Within r2SCAN+rVV10, Na2ZrBr6 [R-3] is found to have a size of the Zr NMR quadrupolar coupling C_Q of 0.575 MHz, a maximum zirconium nuclear quadrupole resonance (NQR) frequency of 0.173 MHz, an EFG tensor eigenvalue V_zz for Br of 12.0 ×10²¹ V/m², an EFG asymmetry parameter η at the Br site of 0.05, a size of the Br NMR quadrupolar coupling C_Q of 89.5 MHz and a maximum bromine nuclear quadrupole resonance (NQR) frequency of 44.7 MHz.
Within r2SCAN, Rb₂LiAg₃F₁₂ [R3̄, rhombohedral] is found to have a size of the Li NMR quadrupolar coupling C_Q of 0.024 MHz, a maximum lithium nuclear quadrupole resonance (NQR) frequency of 0.012 MHz, an EFG tensor eigenvalue V_zz for Ag of -21.3 ×10²¹ V/m² and an EFG asymmetry parameter η at the Ag site of 0.07.
Ca2Pd5Au2In [P4/mbm] was studied in r2SCAN, where its size of the In NMR quadrupolar coupling C_Q equals 214 MHz and its maximum indium nuclear quadrupole resonance (NQR) frequency equals 35.7 MHz.
Within r2SCAN, Y₃MgCo [P1̄, triclinic] is found to have a size of the Co NMR quadrupolar coupling C_Q of 17.5 MHz and a maximum cobalt nuclear quadrupole resonance (NQR) frequency of 3.62 MHz.
Within r2SCAN+rVV10, C₁₄H₁₁ClF₃N [P1̄, triclinic] is found to have a size of the Cl NMR quadrupolar coupling C_Q of 1.56 MHz and a maximum chlorine nuclear quadrupole resonance (NQR) frequency of 0.805 MHz.
CuMg₃₀AlO₃₂ [P4/mmm, tetragonal] was studied in r2SCAN, where its size of the Al NMR quadrupolar coupling C_Q equals 2.05 MHz and its maximum aluminum nuclear quadrupole resonance (NQR) frequency equals 0.616 MHz.
Within r2SCAN, BaYbZn₂Sn₂ [P3̄m1, trigonal] is found to have a size of the Zn NMR quadrupolar coupling C_Q of 19.2 MHz, a maximum zinc nuclear quadrupole resonance (NQR) frequency of 5.77 MHz, an EFG tensor eigenvalue V_zz for Sn of -4.94 ×10²¹ V/m² and an EFG asymmetry parameter η at the Sn site of 0.00.
Within r2SCAN, Rb3Ca2Cl2F5 [I4/mmm] is found to have a size of the Cl NMR quadrupolar coupling C_Q of 3.36 MHz and a maximum chlorine nuclear quadrupole resonance (NQR) frequency of 1.68 MHz.
KIrH2Cl8 [P-1] was studied in r2SCAN+rVV10, where its size of the H NMR quadrupolar coupling C_Q equals 0.142 MHz and its maximum hydrogen nuclear quadrupole resonance (NQR) frequency equals 0.107 MHz.
Within r2SCAN, Mg₂InGa₆ [Immm, orthorhombic] is found to have a size of the In NMR quadrupolar coupling C_Q of 136 MHz and a maximum indium nuclear quadrupole resonance (NQR) frequency of 21.5 MHz.
Within r2SCAN, SrNiPdP₂ [I4̄m2, tetragonal] is found to have a size of the Ni NMR quadrupolar coupling C_Q of 4.84 MHz, a maximum nickel nuclear quadrupole resonance (NQR) frequency of 2.42 MHz, an EFG tensor eigenvalue V_zz for P of 6.42 ×10²¹ V/m² and an EFG asymmetry parameter η at the P site of 0.15.
Sr₂RuZnN [P4/mmm, tetragonal] was studied in r2SCAN, where its size of the Ru NMR quadrupolar coupling C_Q equals 221 MHz, its maximum ruthenium nuclear quadrupole resonance (NQR) frequency equals 66.2 MHz, its EFG tensor eigenvalue V_zz for Zn equals -2.78 ×10²¹ V/m², its EFG asymmetry parameter η at the Zn site equals 0.00, its size of the Zn NMR quadrupolar coupling C_Q equals 8.19 MHz and its maximum zinc nuclear quadrupole resonance (NQR) frequency equals 2.46 MHz.
Within r2SCAN+rVV10, Rb₃SI [Pnma, orthorhombic] is found to have a size of the I NMR quadrupolar coupling C_Q of 55.9 MHz and a maximum iodine nuclear quadrupole resonance (NQR) frequency of 15.0 MHz.
ScRuZn [I4mm] was studied in r2SCAN, where its size of the Ru NMR quadrupolar coupling C_Q equals 26.5 MHz, its maximum ruthenium nuclear quadrupole resonance (NQR) frequency equals 7.95 MHz, its EFG tensor eigenvalue V_zz for Zn equals 0.47 ×10²¹ V/m², its EFG asymmetry parameter η at the Zn site equals 0.00, its size of the Zn NMR quadrupolar coupling C_Q equals 1.38 MHz and its maximum zinc nuclear quadrupole resonance (NQR) frequency equals 0.413 MHz.
Sc₃OsAl₃Si₂ [P6̄2m, hexagonal] was studied in r2SCAN, where its size of the Al NMR quadrupolar coupling C_Q equals 10.8 MHz, its maximum aluminum nuclear quadrupole resonance (NQR) frequency equals 3.04 MHz, its EFG tensor eigenvalue V_zz for Si equals -1.39 ×10²¹ V/m² and its EFG asymmetry parameter η at the Si site equals 0.00.
LiAg₂InCl₆ [R3, rhombohedral] was studied in r2SCAN, where its size of the In NMR quadrupolar coupling C_Q equals 2.22 MHz and its maximum indium nuclear quadrupole resonance (NQR) frequency equals 0.370 MHz.
Within r2SCAN+rVV10, CaH₄I₂O₁₀·4H₂O [C2/c, monoclinic] is found to have a size of the I NMR quadrupolar coupling C_Q of 232 MHz and a maximum iodine nuclear quadrupole resonance (NQR) frequency of 63.5 MHz.
Within r2SCAN+U, SrNpHfO₆ [P3̄1c, trigonal] is found to have a size of the Hf NMR quadrupolar coupling C_Q of 1110 MHz, a maximum hafnium nuclear quadrupole resonance (NQR) frequency of 238 MHz, an EFG tensor eigenvalue V_zz for O of 2.39 ×10²¹ V/m², an EFG asymmetry parameter η at the O site of 0.42, a size of the O NMR quadrupolar coupling C_Q of 1.48 MHz and a maximum oxygen nuclear quadrupole resonance (NQR) frequency of 0.430 MHz.
Within r2SCAN+U, NiRhRuO6 [P-31c] is found to have a size of the O NMR quadrupolar coupling C_Q of 2.61 MHz and a maximum oxygen nuclear quadrupole resonance (NQR) frequency of 0.719 MHz.
Within r2SCAN, K2NbOF5 [I4] is found to have a size of the Nb NMR quadrupolar coupling C_Q of 74.1 MHz, a maximum niobium nuclear quadrupole resonance (NQR) frequency of 12.4 MHz, an EFG tensor eigenvalue V_zz for O of -5.40 ×10²¹ V/m², an EFG asymmetry parameter η at the O site of 0.00, a size of the O NMR quadrupolar coupling C_Q of 3.34 MHz and a maximum oxygen nuclear quadrupole resonance (NQR) frequency of 1.00 MHz.
MoCo₂B₄ [Immm, orthorhombic] was studied in r2SCAN, where its size of the Co NMR quadrupolar coupling C_Q equals 19.1 MHz and its maximum cobalt nuclear quadrupole resonance (NQR) frequency equals 4.02 MHz.
Within r2SCAN+rVV10, Na2Pb3ThSe6 [C2/m] is found to have a size of the Th NMR quadrupolar coupling C_Q of 484 MHz and a maximum thorium nuclear quadrupole resonance (NQR) frequency of 133 MHz.
K₂YPuO₆ [Fm3̄m, cubic] was studied in r2SCAN+U, where its size of the O NMR quadrupolar coupling C_Q equals 3.00 MHz and its maximum oxygen nuclear quadrupole resonance (NQR) frequency equals 0.901 MHz.
Within r2SCAN, HfZrCuGe₄ [Cmcm, orthorhombic] is found to have a size of the Zr NMR quadrupolar coupling C_Q of 0.846 MHz, a maximum zirconium nuclear quadrupole resonance (NQR) frequency of 0.233 MHz, an EFG tensor eigenvalue V_zz for Cu of 1.42 ×10²¹ V/m², an EFG asymmetry parameter η at the Cu site of 0.01, a size of the Cu NMR quadrupolar coupling C_Q of 7.57 MHz and a maximum copper nuclear quadrupole resonance (NQR) frequency of 3.79 MHz.